Computed values

CsSrBiBr6 (#149), +1.6% biaxial strain parallel to (11-20) by DFT-PBEsol (remark: without LO-TO splitting) => highest zone-center phonon frequency 160 cm-1